{"formula": "cyclo[C(CH(CH3)2)CH2CH2C(CH3)CHCH]_ad → cyclo[C(CH(CH3)2)CHCH2C(CH3)CHCH]_ad + H_ad on the (10-11) surface of Ru", "xc": "harmonic transition-state theory on RPBE//rev-vdW-DF2", "log10(kf/s⁻¹) at 200 °C": 13.0, "log10(kf/s⁻¹) at 300 °C": 13.0, "log10(kf/s⁻¹) at 400 °C": 13.0, "common logarithm of the rate constant of the back reaction in s⁻¹ per site, at 300 °C and unit coverages": 7.5, "log10 of the reaction probability per incident gas molecule at 300 °C": -1.3}
{"formula": "monoclinic ZrO2", "sg": "No. 14", "case": "diffusion of the C(O)-V(O) complex, path: the lowest for long-range travel along one line, charge 0", "xc": "PBEsol", "remark": "not checked against measurements", "migration energy barrier [eV]": 2.60, "migration volume ΔVm = ∂Em/∂P [Å3]": 13.2, "rate of change of the diffusion barrier with equibiaxial tensile strain in the (001) plane [meV/%]": 41, "slope of the hopping barrier versus tensile strain for uniaxial loading along [100] [meV/%]": -185}
{"formula": "fluorine substituting for oxygen in amorphous indium gallium zinc oxide (In:Ga:Zn = 1:2:1)", "case": "O site originally coordinated by Ga (1.83 Å), In (2.06 Å) and Zn (2.19 Å)", "xc": "r2SCAN", "remark": "a learned potential made the glass; not checked against measurements; one site in one model; may include the glass's own relaxation; in a larger cell the conduction band may take its electrons; includes a lasting rearrangement of the glass", "(−/+) transition level below the conduction band [eV]": -0.86}
{"formula": "one Zr atom on free-standing pristine graphene", "xc": "rev-vdW-DF2 on r2SCAN+rVV10 geometries", "remark": "not checked against measurements; assumes that the spin changes freely", "through-plane migration barrier across the sheet from the landing site [eV]": 6.77}
{"formula": "pyrrole adsorbed on bare Co(0001)", "case": "non-dissociative adsorption, θ = 1.19 nm⁻²", "xc": "vdW-DF2", "remark": "the same calculation in r2SCAN+rVV10 missed its lab check", "binding energy to the surface (negative if bound) [eV]": -0.52}
{"formula": "SrTiO3 with the perovskite structure", "case": "(110) film at -0.5% biaxial strain, space group Cm, pseudocubic axes a ≤ b, single domain at 0 K and fixed strain", "xc": "r2SCAN+rVV10 with PBEsol's Born charges and ε∞", "remark": "this method missed its lab check; a very soft mode makes the permittivity uncertain normal to the film; functionals disagree on whether it's polar; the cell is polar, so this may be a frozen ferroelectric's response; its symmetry isn't settled; omits the quantum motion that keeps real SrTiO3 non-polar", "smallest principal component of the static permittivity tensor": 830, "principal static dielectric constant ε2 (ε1 ≤ ε2 ≤ ε3)": 840, "maximum static dielectric eigenvalue ε_max": 1830}
{"formula": "sinoite (Si2N2O)", "case": "defect pair of the O vacancy and an Al-on-Si substitution, charge 0, spin 1/2, about C1 symmetry, nucleus: N with 3 Si at 1.71 to 1.74 Å, 1.71 Å from the atom with the most spin, the highest in isotropic coupling's size of 3 such", "xc": "DD-PBE0 on HSE06 geometries", "remark": "this charge is never the stable one", "¹⁴N Fermi contact hyperfine constant [MHz]": 23.4, "¹⁴N anisotropic hyperfine constant b (A∥ = a + 2b) [MHz]": 3.38, "¹⁴N quadrupole coupling constant e²qQ/h [MHz]": -2.28, "∫(ρ↑ − ρ↓) dV over the atom's Voronoi cell [electrons]": 0.066}
{"formula": "monolayer MoS2 with 8.6 S atoms per nm² each replaced by 2 O", "case": "removal of one surface atom as SO2(g), in-plane supercell area: 1.40 nm2", "xc": "HSE06//r2SCAN+rVV10", "remark": "not checked against measurements; a rebuilt layer, which a real surface needn't reach; an upper bound", "minimum removal energy over the sites sampled, any ligands coming from the surface [eV]": 0.32}
{"formula": "the gas-phase reaction GaCl2(NiPr2) → GaCl2 + NiPr2", "xc": "a collision-limit estimate on PBE0-D3(BJ)", "remark": "not checked against measurements", "upper-limit estimate of log10(k∞ / s⁻¹) at T = 200 °C": -12.0, "upper-limit estimate of log10(k∞ / s⁻¹) at T = 300 °C": -6.4, "upper-limit estimate of log10(k∞ / s⁻¹) at T = 400 °C": -2.4}
{"formula": "gas-phase reaction GaMe3 + H2S → GaMe2(SH) + CH4", "xc": "transition-state theory on PBE0-D3(BJ)", "remark": "not checked against measurements; the barrier from the reactants' complex may be much higher", "log10(k′/s⁻¹), with k′ the pseudo-first-order rate constant at 100 Pa co-reactant and 200 °C": -1.1, "log10(k′/s⁻¹), with k′ the pseudo-first-order rate constant at 100 Pa co-reactant and 300 °C": -0.4, "log10(k′/s⁻¹), with k′ the pseudo-first-order rate constant at 100 Pa co-reactant and 400 °C": 0.2}
{"formula": "gas-phase reaction Y(hmds)3 → Y(hmds)2 + hmds", "case": "hmds: bis(trimethylsilyl)amido", "xc": "ωB97M-V//PBE0-D3(BJ)", "remark": "not checked against measurements; the functionals disagree widely", "bond dissociation enthalpy, ΔH_298 [kJ mol⁻¹]": 514.7, "ΔG_rxn at 298 K and 1 bar [kJ mol⁻¹]": 438, "ΔG_rxn at 500 K and 1 bar [kJ mol⁻¹]": 385, "ΔG_rxn at 700 K and 1 bar [kJ mol⁻¹]": 333}
{"formula": "oxygen-deficient Sc-doped rutile TiO2 (2 Ti-site Sc and 1 O vacancy in 8 f.u.)", "case": "lowest-energy arrangement considered, (101) film with in-plane lattice parameters fixed to those of MoO2, SG P1, axes as in ideal rutile", "xc": "r2SCAN+rVV10", "remark": "this method missed its lab check; r2SCAN+rVV10 missed a lab check of how strain shifts anatase's soft mode; undoped rutile TiO2 comes out much too soft", "soft-mode frequency along the a axis [cm⁻¹]": 201, "ω_soft (E ∥ b) [cm⁻¹]": 201, "c-axis soft-mode frequency [cm⁻¹]": 259, "soft-mode fraction of the ionic dielectric constant along a": 0.26, "soft-mode fraction of the ionic dielectric tensor component ε_ion,bb": 0.16, "soft-mode fraction of the ionic dielectric constant along c": 0.29}